Calculated properties

CoPdNi (P-3m1)
functional: LDA (VWN)
net moment: 0.89 μB/atom

Mo3Fe3Ga2C2 (P-4m2)
functional: WC
net moment: 0.48 μB/atom